Simulation summary

CuAuZnSnSe4 [I-4] by GGA-PBEsol (remark: without LO-TO splitting) => highest Γ-point phonon frequency 216 1/cm
HfWS2Se2 [C2/m], on the lattice of HfTiS2Se2 by HISS => calculated band gap E$_{g}$ 0.00 eV
BeHgZn2S4 [R3m] by r2SCAN meta-GGA => average electron effective mass 0.21 m_e
RbLiZnO$_{2}$ [P3m1] by DD-r²SCANH => calculated direct gap E$_{g}$,dir 4.517 eV